Simulation summary

Q: What does DFT-PBE give for a neutral vacancy on the nitrogen sublattice (V_N) (next to 2 Nb and 4 Ti) in TiNb2CN2 (space group I4mm, No. 107) (vs. pure elements, 30 atoms/cell)?
A: The formation energy is 2.00 eV.

Q: What does DFT (LDA) give for a neutral vacancy on the selenium sublattice (V_Se) (site 1 of 5) in Al6Se5S (space group Cm, No. 8) (vs. pure elements, 36 atoms/cell) (remark: doubtful: it includes the strain energy of another functional's geometry)?
A: The formation energy is 3.26 eV.

Q: What does MACE-MPA-0 (machine-learned potential) give for a neutral vacancy on the oxygen sublattice (V_O) (site 5 of 9) in La5YO9 (space group Cm, No. 8) (vs. pure elements, 30 atoms/cell)?
A: The formation energy is 6.14 eV.

Task: estimate the MACE-MPA-0 (machine-learned potential) result for a neutral Mo vacancy (site 2 of 2) in WMo3N4 (space group P-6m2) (32-atom cell, from the pure elements).
Answer: formation energy 0.44 eV

Task: estimate the DFT-PBEsol result for neutral antisite germanium on the silicon sublattice (Ge_Si) (site 1 of 2) in SnSi2Ge3 (space group P3m1, No. 156) (vs. pure elements, 24 atoms/cell).
Answer: formation energy -0.08 eV

Task: estimate the MACE-MPA-0 (machine-learned potential) result for a neutral vacancy on the sulfur sublattice (V_S) (next to 1 Cd and 3 Zn) in CdZn2S2Se (space group P3m1, No. 156) (vs. pure elements, 24 atoms/cell).
Answer: formation energy 3.23 eV

Q: What does SevenNet-0+D3(BJ) (machine-learned potential) give for neutral antisite antimony on the tellurium sublattice (Sb_Te) (3-fold site) in antimony(III) telluride (space group R-3m, No. 166) (35-atom cell, Te-rich growth conditions)?
A: The formation energy is 0.81 eV.

Q: What does PBE+D3(BJ) give for neutral antisite bromine on the selenium sublattice (Br_Se) in antimony selenobromide (space group Pnma, No. 62) (vs. pure elements, 24 atoms/cell)?
A: The formation energy is 0.43 eV.

Task: estimate the r2SCAN+D3(BJ) result for a neutral vacancy on the oxygen sublattice (V_O) (site 2 of 5) in triarsenic acid (space group P-1, No. 2) (vs. pure elements, 36 atoms/cell).
Answer: formation energy 2.85 eV

Task: estimate the PET-OMAD-S (machine-learned potential) result for a neutral C-on-Si antisite (site 2 of 3) in 6H-SiC (space group P63mc) (48-atom cell, C-rich).
Answer: formation energy 3.13 eV

Task: estimate the LAK result for neutral antisite tin on the germanium sublattice (Sn_Ge) in GeSi2C2Sn (space group Cm, No. 8) (vs. pure elements, 36 atoms/cell) (remark: doubtful: it includes the strain energy of another functional's geometry).
Answer: formation energy 1.98 eV

Task: estimate the PBE+D3 result for a neutral vacancy on the indium sublattice (V_In) in ordered In0.5Ga0.5P (space group P3m1, No. 156) (vs. pure elements, 36 atoms/cell) (remark: doubtful: it includes the strain energy of another functional's geometry).
Answer: formation energy 2.99 eV

Q: What does PET-OMat-S (machine-learned potential) give for neutral antisite ruthenium on the thorium sublattice (Ru_Th) in ThRu2 (space group I4_1/amd, No. 141) (Th-rich chemical potentials, 24 atoms per supercell, biaxial ε_∥ = +1% in (001))?
A: The formation energy is 2.75 eV.

Q: What does DFT-PBE give for a neutral vacancy on the tellurium sublattice (V_Te) (site 3 of 3) in 1T''-niobium ditelluride (27-atom cell, Nb-rich growth conditions) (remark: doubtful: it includes the strain energy of another functional's geometry)?
A: The formation energy is 1.89 eV.

Q: What does rev-vdW-DF2 give for a neutral vacancy on the molybdenum sublattice (V_Mo) (site 2 of 2) in TiMo2TaS8 (space group Pmm2, No. 25) (vs. pure elements, 24 atoms/cell) (remark: doubtful: it includes the strain energy of another functional's geometry)?
A: The formation energy is 5.34 eV.

Q: What does MS2 give for a neutral vacancy on the phosphorus sublattice (V_P) (site 1 of 3) in Ga6P5As (space group Pmm2, No. 25) (vs. pure elements, 24 atoms/cell) (remark: doubtful: it includes the strain energy of another functional's geometry)?
A: The formation energy is 3.60 eV.

Task: estimate the vdW-DF-cx result for a neutral N interstitial in θ-TaN (space group P-6m2) (36-atom cell, N-rich) (remark: doubtful: it includes the strain energy of another functional's geometry).
Answer: formation energy 3.77 eV

Q: What does r2SCAN+D3(BJ) give for a neutral vacancy on the cadmium sublattice (V_Cd) in Be3CdS2Te2 (space group R3m, No. 160) (vs. pure elements, 32 atoms/cell) (remark: doubtful: it includes the strain energy of another functional's geometry)?
A: The formation energy is 2.92 eV.

Q: What does DFT (LDA) give for neutral antisite germanium on the silicon sublattice (Ge_Si) (site 4 of 13) in GeSi13 (space group Cm, No. 8) (42-atom cell, Si-rich growth conditions) (remark: doubtful: it includes the strain energy of another functional's geometry)?
A: The formation energy is -0.06 eV.

Q: What does DFT-PBE give for a neutral vacancy on the oxygen sublattice (V_O) (6-fold site) in A-type lanthana (30-atom cell, O-rich growth conditions) (remark: doubtful: it includes the strain energy of another functional's geometry)?
A: The formation energy is 6.58 eV.

Q: What does rev-vdW-DF2 give for a neutral vacancy on the silicon sublattice (V_Si) in LaRu2Si2 (space group I4/mmm, No. 139) (vs. pure elements, 25 atoms/cell) (remark: doubtful: it includes the strain energy of another functional's geometry)?
A: The formation energy is 4.34 eV.

Q: What does DFT-PBE give for neutral antisite strontium on the magnesium sublattice (Sr_Mg) in LiSr4Mg (space group I422, No. 97) (vs. pure elements, 24 atoms/cell) (remark: doubtful: it includes the strain energy of another functional's geometry)?
A: The formation energy is 0.82 eV.

Task: estimate the DFT-PBE result for neutral antisite copper on the tin sublattice (Cu_Sn) in Cu2AlSn (space group P-6m2, No. 187) (vs. pure elements, 32 atoms/cell) (remark: doubtful: it includes the strain energy of another functional's geometry).
Answer: formation energy 0.72 eV

Task: estimate the DFT-PBEsol result for neutral antisite tantalum on the hafnium sublattice (Ta_Hf) in HfTa2Si6 (space group C222, No. 21) (vs. pure elements, 36 atoms/cell).
Answer: formation energy 0.18 eV

Q: What does SevenNet-0 (machine-learned potential) give for a neutral vacancy on the oxygen sublattice (V_O) (next to 3 Al and 1 Zn) in ZnCdGaAl3O8 (space group R3m, No. 160) (vs. pure elements, 28 atoms/cell)?
A: The formation energy is 6.65 eV.

Q: What does r2SCAN+D3(BJ)-ATM give for a neutral vacancy on the scandium sublattice (V_Sc) (6-fold site) in Sc2GaAlO6 (space group Cm, No. 8) (vs. pure elements, 30 atoms/cell) (remark: doubtful: it includes the strain energy of another functional's geometry)?
A: The formation energy is 12.36 eV.

Task: estimate the DFT-PBE result for a neutral vacancy on the tin sublattice (V_Sn) in ordered Sn0.125Si0.875 (space group P-43m, No. 215) (32-atom cell, Sn-rich growth conditions).
Answer: formation energy 3.20 eV

Task: estimate the WC result for a neutral vacancy on the phosphorus sublattice (V_P) (site 4 of 6) in Al12P9Sb2As (space group Cm, No. 8) (vs. pure elements, 24 atoms/cell) (remark: doubtful: it includes the strain energy of another functional's geometry).
Answer: formation energy 4.03 eV

Q: What does DFT-r2SCAN give for a neutral B interstitial in PtZn2 (space group Fm-3m) (24-atom cell, Zn-rich) (remark: doubtful)?
A: The formation energy is 0.63 eV.

Q: What does DFT-r2SCAN give for a neutral vacancy on the germanium sublattice (V_Ge) (site 3 of 3) in CaGe2O5 (space group P-1, No. 2) (vs. pure elements, 32 atoms/cell)?
A: The formation energy is 11.87 eV.

Task: estimate the DFT-PBEsol result for neutral interstitial carbon (C_i) in Ti4C3N (space group Pm-3m, No. 221) (vs. pure elements, 32 atoms/cell).
Answer: formation energy 3.67 eV

Q: What does MACE-MPA-0+D3(BJ) (machine-learned potential) give for a neutral N vacancy in YN (space group P63/mmc) (48-atom cell, N-rich)?
A: The formation energy is 3.49 eV.